Calculated properties

crystal	space group	case	theory	remark	result
CHCH2CH2C on the (111) surface of iridium	-	-	RPBE//rev-vdW-DF2	the same calculation in rev-vdW-DF2 missed its lab check	ΔEf [CH4(g)/H2(g) reference] 4.25 eV
Ru	P63/mmc	Co migration by the vacancy mechanism, on Ru's site, paired with a vacancy of Ru	PBEsol on r²SCAN geometries	the same calculation in r2SCAN missed its lab check on differences between solutes	diffusion activation energy at the equilibrium vacancy concentration 5.06 eV; Ea for diffusion at constant cv 2.02 eV
gaseous ScI	-	-	ωB97M(2)//PBE0-D3(BJ)	a ground state's spin is unsure	triplet energy relative to the singlet state -12.0 kJ mol⁻¹
pristine TiN(100)	-	surface Ti atom (bonded to 5 N, and to Cl of the adsorbate; 0.1 Å below the adsorbate-free surface's top heavy atom) beside intact adsorbed AlMe2Cl, at a coverage of 0.86/nm²	PBEsol ΔSCF on r²SCAN+rVV10 geometries	its lab check passed, but had no case like this	Ti 2p3/2 BE shift from the substrate signal 0.07 eV
the reaction Rh(acac)3* → Rh(CH3C(O)CHC(CH2)O)(acac)2* + H* on Rh(111) precovered with 3.8 NH per nm²	-	1.57 nm² cell, acac: acetylacetonate	rev-vdW-DF2	this method missed its lab check on clean surfaces' barriers; any barrier to entering the layer is left out	ETS relative to the gas-phase reactant -0.93 eV
β-silicon nitride	-	substitutional Mn on the Si site (MnSi), isotropic average, defect density 1e20 cm-3, -2 charge state, 5 unpaired spins, electron-phonon scattering not included	r²SCAN + T-matrix and Boltzmann transport	this method missed its lab check on dopants that give free carriers; the defect's scattering is probably a little low; leaves out scattering by the defect's spin or reorientation; may not be converged in the phonon mesh; this method makes the pure crystal's conductivity far too high	lattice thermal conductivity κL at 300 K for a boundary mean free path of 20 nm 16.0 W/m·K; lattice thermal conductivity κL at 300 K for a boundary mean free path of 100 nm 27.7 W/m·K; lattice thermal conductivity κL at 300 K for a boundary mean free path of 1000 nm 44.4 W/m·K
lone copper adatom at an A step on Cu(111) whose edge has indium in every second site	-	-	RPBE	the same calculation in r2SCAN+rVV10 missed its lab check on metal adatoms; the adatom is metastable, as it's lower once it enters or rearranges the surface; the added element's arrangement is assumed	adsorption energy at the step foot, relative to the free atom (negative = bound) -2.804 eV
amorphous In-Ga-Zn oxide (In:Ga:Zn = 2:1:1)	-	Ga atom (bonded to 4 O; to 5 O without the defect; 3.39 Å from the defect) at interstitial H (charge -1; as H on metal; nearest metals Zn at 1.6 Å, In at 2.1 Å, Ga at 2.7 Å, Zn at 2.8 Å and In at 3.2 Å)	HSE06 on r²SCAN geometries	such values missed their lab check; a learned potential made the glass; usually not the lowest form at this charge	C_Q (e²qQ/h) of ⁷¹Ga 23.5 MHz
MgO	Fm-3m	S on O's site, charge 0, atom: O with 6 Mg at 1.97 to 2.13 Å, 4.2 Å from the defect	PBEsol ΔSCF on r²SCAN geometries	such values missed their lab check	change in oxygen 1s binding energy from its perfect-crystal value 0.16 eV
OSG (SiCOH) with a Si-CH2-Si to Si-O-Si ratio of 1:3 (Si32C16O48H32 cell)	-	reaction Si-O + NH3 → Si-NH2 + H-O of one molecule with one Si-O bond, transition state for one 1.62 Å Si–O bond chosen for a low TS energy, attacked Si bonded to 4 O, leaving O bonded to 2 Si with a bond angle of 162°	r²SCAN+rVV10	the glass is a bond-switching model	Bader charge on the attacked Si atom 3.23 e; partial charge (Bader) on the leaving O -1.54 e; atoms-in-molecules (AIM) net charge of the molecule's nitrogen -1.50 e; Bader charge of the transferred hydrogen 0.57 e
disordered RuO2/Ru(0001) with 3.8 OH nm⁻², a stand-in for ruthenium's native oxide	-	MoCl5 adsorbed on a full inhibitor layer of acetic acid (bound by AcOH + OH* → C2H3O2* + H2O; 3.8 per nm²), less one molecule per cell,, cell footprint 1.57 nm²	r²SCAN+rVV10	not checked against measurements; one patch of a glass that a learned potential made; the reference layer relaxed to a lower form	ΔE_ads for the molecularly adsorbed state (negative = stable) -1.98 eV
wurtzite AlN with Zn on 33.3% of the cation sites and V on 16.7% of the cation sites	-	stress-free, one quasi-random Al24Zn16V8N48 cell	DFT (PBEsol)	not checked against measurements	lattice parameter a 3.168 Å; c-axis lattice parameter 5.060 Å
amorphous InGaO_x (In/Ga = 3/1)	-	In atom (neighbours O at 2.05, 2.15, 2.19, 2.19, 2.35 and 2.64 Å; nearest metal Ga at 3.04 Å; 3.16 Å from the defect) at interstitial H (charge +1; as a hydroxyl; nearest metals In at 2.5 Å, In at 2.7 Å, In at 2.7 Å, Ga at 2.8 Å and Ga at 2.9 Å)	r²SCAN ΔSCF	not checked against measurements; a learned potential made the glass; includes a lasting rearrangement of the glass; without the cell's charged background, about 0.2 eV higher per unit of positive charge	In 3d chemical shift in binding energy, referenced to the average of all In sites in the defect-free film 0.13 eV
low-density a-InGaZnO4 model with ρ = 4.75 g·cm⁻³	-	Ga atom (neighbours O at 1.82, 1.85, 1.89 and 1.90 Å; nearest metal In at 3.02 Å; 4.72 Å from the defect) at an O vacancy (charge +1; the missing O was bonded to 2 In and 1 Zn; nearest metals In at 2.1 Å, Zn at 2.5 Å, In at 2.5 Å, Ga at 3.1 Å and Ga at 3.6 Å)	HSE06 on r²SCAN geometries	not checked against measurements; a learned potential made the glass; this method's Ga and In couplings were 30 to 70% too small in two measured radicals; the isotropic part lacks core polarization; this form is never the stable one in HSE06	isotropic average Tr(A)/3 of the ⁶⁹Ga hyperfine tensor 50.4 MHz; smallest-magnitude principal value of the ⁶⁹Ga hyperfine tensor 48.1 MHz; intermediate-magnitude ⁶⁹Ga A-tensor principal component 48.7 MHz; largest-magnitude principal component of the gallium-69 hyperfine interaction 54.2 MHz
gas-phase reaction Al(NEtMe)3 → AlH(NEtMe)2 + MeN=CHMe	-	-	transition-state theory on ωB97M(2)//PBE0-D3(BJ)	not checked against measurements	decadic logarithm of k∞ in s⁻¹ at a temperature of 200 °C -5.1; decadic logarithm of k∞ in s⁻¹ at a temperature of 300 °C -2.0; decadic logarithm of k∞ in s⁻¹ at a temperature of 400 °C 0.3
iPrNH2 adsorbed on α-cristobalite SiO2(101) with 4.9 single silanols per nm²	-	coverage 0.61 per nm², intact	r²SCAN+rVV10	-	shortest H-bond distance r(H···N), surface O-H donor 1.54 Å; largest Δd(C-N) on adsorption 0.018 Å